Calculated properties

When a Zn atom (bonded to 4 O; 3.07 Å from the defect) at an O vacancy (charge +2; the missing O was bonded to 2 In and 2 Zn; nearest metals In at 2.2 Å, In at 2.4 Å, Zn at 2.7 Å, Zn at 2.9 Å and Zn at 3.1 Å) in InGaZnO4 (amorphous, quench rate = 270 K/ps) is calculated with HSE06 on r2SCAN geometries (remark: such values missed their lab check; a learned potential made the glass), the quadrupole coupling C_Q of ⁶⁷Zn is 28.6 MHz.